First-principles data

compound	space group	case	method	work function [eV]
Sc3Ni7B2	Cmmm	(151) surface, no spin	DFT-r2SCAN	4.25
Ni4GeSi(1 2 0) surface	Pmn2_1	spin-unpolarized	DFT-r2SCAN	4.95
Hf8CuAu3(0 0 1) surface	P4/mmm	-	DFT-r2SCAN	4.45
HfTiCu	P63/mmc	(10-13) surface	DFT-r2SCAN	3.71